Simulation summary

A Ga atom (bonded to 4 O; 3.91 Å from the defect) at an O vacancy holding one H (charge -1; as H on metal; the missing O was bonded to 3 In and 1 Ga; nearest metals Ga at 1.5 Å, Zn at 1.9 Å, Ga at 2.2 Å, Zn at 3.2 Å and Ga at 3.3 Å) in amorphous InGaZnO4 was studied in HSE06 on r2SCAN geometries (remark: such values missed their lab check; a learned potential made the glass; metals trap two of the electrons, and in HSE06 such forms are almost never as stable as charge +1), where its ⁷¹Ga NMR quadrupolar coupling parameter C_Q equals 22.5 MHz.